r²SCAN run on amorphous indium-zinc oxide (1:2 In:Zn), O atom (bonded to 2 In and 3 Zn; 2.53 Å from the defect) at interstitial H (charge -1; as H on metal; nearest metals Zn at 1.6 Å, In at 1.9 Å, Zn at 2.1 Å, Zn at 2.6 Å and Zn at 3.2 Å) (remark: not checked against measurements; a learned potential made the glass; usually not the lowest form at this charge; without the cell's charged background, about 0.2 eV higher per unit of positive charge; with the core hole its sign may differ) finished: initial-state O 1s binding energy relative to the average for oxygen in the defect-free film = -0.11 eV, initial-state chemical shift of the O 1s XPS binding energy from the same atom's defect-free value = -0.03 eV
r2SCAN molecular dynamics run on initially adsorbate-free Ru(0001) slab with O added at an areal density of 7.9 nm⁻², recoil ejection of O from the surface, kick along the outward normal to the O atom, which has 3 O-Ru bonds to the surface and is outermost, 0.76 nm² cell at 0 K, one trajectory after a recoil of 5.819 eV finished: peak retarding force on the recoiling oxygen atom = 4.95 eV/Å, displacement of O along the outward surface normal at the maximum restoring force = 0.71 Å, ejection angle from the surface normal as the O clears the surface = 1 degrees, lateral kinetic energy of the O atom as it clears the surface = 0.00 eV, slab kinetic energy as the O atom clears the surface = 0.15 eV, largest displacement of any substrate atom when the oxygen atom breaks free of the surface = 0.18 Å
LAK on r2SCAN geometries run on amorphous In-Ga-Zn-O (In:Ga:Zn = 10:1:1), O atom (bonded to 2 In and 2 Zn; 2.64 Å from the defect) at an O vacancy (charge +2; the missing O was bonded to 2 In and 1 Zn; nearest metals Zn at 1.9 Å, In at 2.2 Å, In at 2.3 Å, In at 3.2 Å and In at 3.5 Å) (remark: such values missed their lab check; a learned potential made the glass) finished: C_Q (e²qQ/h) of ¹⁷O = 3.08 MHz
ωB97M-V/C-PCM//B3LYP-D4 run on F⁻-mediated splitting of Si(OH)2F-OSi(OH)3 (SiO2 model cluster) at its Si–O bond under aqueous conditions, 4 further explicit waters, etchant at 1 mol/L, associative path (remark: this method missed its lab check; the change with temperature is unreliable) finished: log₁₀(k_TST/s⁻¹) per bond (80 °C, [etchant] = 1 M) = 3.9